crystal & symmetry & case & theory & magnetization M [Bohr magnetons per atom] \\
\hline
ClHNiO(11-20) surface & P63mc, #186 & 5.0 Å thick film & HISS & 0.50 \\
Sr2CoMoO6 & I4/m & - & LDA & 0.30 \\